r2SCAN + SOC predicts that holes in Sc2Se3 (R-3) (remark: The undoped crystal's own electrons and holes change the coefficient by 10 μV/K or more up to 10¹⁸ per cm³ at 900 K, and the second set's often at heavier doping and lower temperature too. Those values hang on the gap, and on giving electrons and holes the same relaxation time. r2SCAN usually makes a gap too narrow. HSE06 gives these bands a gap of 1.68 eV) has a peak τ-scaled power factor σS²/τ at room temperature of 4.3 ×10¹⁰ W/(m K² s), a peak τ-scaled power factor σS²/τ at 600 K of 14 ×10¹⁰ W/(m K² s) and a peak τ-scaled power factor σS²/τ at 900 K of 26 ×10¹⁰ W/(m K² s).